When the (100) surface of C49 TiSi2 (7.1 Å film) is calculated with DFT (PBE), the electronic density of states near the Fermi level (within about 0.2 eV) is 0.640 states/eV per atom.

When PtNiGeSi (space group #11) is calculated with PW91, the electronic density of states near the Fermi level (within about 0.2 eV) is 0.371 states/eV per atom.

We ran DFT (PBE) on the (100) surface of FeB-type TiSi (space group #62) (9.8 Å film) and found that its electronic density of states near the Fermi level (within about 0.2 eV) is 0.586 states/eV per atom.

When a nanosheet of BeSiCTe (space group #160) (4 layers) is calculated with r2SCAN+D3(BJ), the electronic density of states near the Fermi level (within about 0.2 eV) is 0.165 states/eV per atom.